Calculated properties

Crystal; Space group; Theory; Remark; Alloy formation enthalpy from the I4/mcm parent compounds Mn3GeC and Mn3SiC [meV per atom]
Mn6SiGeC2; I-42m; r²SCAN; doubtful; 0.536